DFT results

Compound	Symmetry	Case	Method	Result
HfTa<sub>3</sub>C<sub>4</sub>	No. 47	-	r2SCAN+SOC	formation energy from the elements -0.85 eV per atom
BaRuNiAs2	I-4m2	-	DFT-r2SCAN	average volume per atom 20.6 Å3/atom
Hg3Zn5S5Se3	P3m1	+1.2% biaxial strain in the (0001) plane	r2SCAN+rVV10	average volume per atom 23.0 Å3/atom
PbMgCd2Zn2Se6	Cm	-	DFT-HSE06	electron effective mass m* 0.32 m_0